1. InGaZnO4 (amorphous), Ga atom (neighbours O at 1.80, 1.88 and 1.90 Å; H at 1.58 Å; nearest metal Zn at 3.23 Å; 1.58 Å from the defect) at an O vacancy holding one H (charge -1; as H on metal; the missing O was bonded to 2 Ga and 1 Zn; nearest metals Zn at 1.6 Å, Ga at 1.8 Å, Ga at 1.9 Å, Zn at 3.2 Å and In at 3.3 Å): HSE06 on r2SCAN geometries (remark: such values missed their lab check; a learned potential made the glass; it may ionize in a larger cell; metals trap two of the electrons, and in HSE06 such forms are almost never as stable as charge +1) ⁷¹Ga C_Q 21.0 MHz, quadrupolar asymmetry parameter η_Q 0.83